Relaxed structures from a DFT study of the reaction Al(CH3)2Cl* → Al(CH3)Cl* + CH3* on Al-terminated γ-TiAl(110) precovered with 4.4 N(CH3)2 per nm²

They can include metastable forms and reference structures, such as a clean host or a free molecule. Learned potentials proposed many of the starting structures, and made any amorphous part.

A slab (Al48C12H36N6Ti36), relaxed in rev-vdW-DF2 with the first 48 atoms held:
138
Lattice="12.1905 0 0 -4.0635 11.2331 0 0 0 27.5" pbc="T T F"
Al 0 1.404 6
Al 4.064 1.404 6
Al 8.127 1.404 6
Al 0 4.212 6
Al 4.064 4.212 6
Al 8.127 4.212 6
Al 0 7.021 6
Al 4.064 7.021 6
Al 8.127 7.021 6
Al 0 9.829 6
Al 4.064 9.829 6
Al 8.127 9.829 6
Ti 2.032 0 7.404
Ti 6.095 0 7.404
Ti 10.159 0 7.404
Ti 2.032 2.808 7.404
Ti 6.095 2.808 7.404
Ti 10.159 2.808 7.404
Ti -2.032 5.617 7.404
Ti 2.032 5.617 7.404
Ti 6.095 5.617 7.404
Ti -2.032 8.425 7.404
Ti 2.032 8.425 7.404
Ti 6.095 8.425 7.404
Al 0 1.404 8.808
Al 4.064 1.404 8.808
Al 8.127 1.404 8.808
Al 0 4.212 8.808
Al 4.064 4.212 8.808
Al 8.127 4.212 8.808
Al 0 7.021 8.808
Al 4.064 7.021 8.808
Al 8.127 7.021 8.808
Al 0 9.829 8.808
Al 4.064 9.829 8.808
Al 8.127 9.829 8.808
Ti 2.032 0 10.212
Ti 6.095 0 10.212
Ti 10.159 0 10.212
Ti 2.032 2.808 10.212
Ti 6.095 2.808 10.212
Ti 10.159 2.808 10.212
Ti -2.032 5.617 10.212
Ti 2.032 5.617 10.212
Ti 6.095 5.617 10.212
Ti -2.032 8.425 10.212
Ti 2.032 8.425 10.212
Ti 6.095 8.425 10.212
Al -0.012 1.369 11.6
Al 8.166 1.438 11.632
Al 0.003 4.219 11.569
Al 4.045 4.186 11.633
Al 4.043 7.003 11.601
Al 0.011 7.058 11.602
Al 4.073 9.846 11.605
Al 8.086 9.784 11.64
Al 0.033 9.878 11.65
Al 4.044 1.371 11.659
Al 8.141 4.205 11.651
Al 8.13 7.038 11.654
Ti 1.988 5.617 12.895
Ti 6.286 0.041 13.031
Ti 1.977 2.756 13.03
Ti 6.015 2.774 13
Ti 10.297 2.79 12.96
Ti -1.997 5.641 13.025
Ti 6.103 5.617 12.973
Ti 5.915 8.409 13.019
Ti -1.916 8.488 12.991
Ti -2.22 11.197 13.034
Ti 2.082 8.47 13.052
Ti 6.098 11.207 13.11
Al 0.027 4.253 14.254
Al 0.053 7.047 14.316
Al 3.994 1.415 14.444
Al 3.995 4.177 14.426
Al 8.124 4.254 14.402
Al 8.111 6.982 14.402
Al 8.261 1.488 14.479
Al 3.997 6.94 14.454
Al 8.044 9.742 14.488
Al 0.103 9.844 14.456
Al -0.036 1.407 14.735
Al 4.084 9.833 14.734
N 4.051 0.014 15.892
N 8.243 2.947 15.922
N 3.865 5.533 15.935
N 8.175 8.289 15.93
H 10.339 3.179 16.125
H 1.75 5.551 16.138
H -1.899 8.375 16.113
H -2.108 11.018 16.128
H 6.14 0.185 16.253
H 6.157 2.827 16.281
H 5.949 5.476 16.304
H 6.084 8.222 16.33
N 0.033 1.539 16.592
N 3.994 9.782 16.587
H 0.605 3.561 16.656
H 2.712 8.124 16.671
C -2.781 8.177 16.736
C -1.218 11.206 16.74
C 5.199 0.133 16.812
C 7.095 2.913 16.846
C 9.443 3.174 16.752
C 2.645 5.42 16.76
H 9.213 0.274 16.889
C 5.005 5.451 16.866
C 7.04 8.144 16.866
H 7.5 10.815 16.949
H 2.606 4.426 17.237
H 9.507 7.157 17.157
H 2.711 0.935 17.265
C 0.443 2.704 17.329
H 9.366 4.148 17.273
C 3.31 8.763 17.339
H 5.086 1.035 17.439
H 4.952 4.514 17.447
H 7.098 7.17 17.381
C 11.923 0.463 17.5
H 7.185 2.06 17.538
H 9.548 2.384 17.515
H 7.073 3.834 17.453
H -1.116 10.41 17.498
H 1.168 10.492 17.483
C 4.594 10.751 17.466
H 2.639 6.178 17.56
H 4.985 6.289 17.583
H -2.808 8.894 17.574
H 7.077 8.928 17.642
H 1.396 2.544 17.884
H 4.015 8.123 17.916
H 7.896 0.038 18.09
H 0.616 0.158 18.105
H -0.313 3.004 18.087
H 2.616 9.196 18.091
H 11.135 0.745 18.23
H 5.307 10.285 18.179
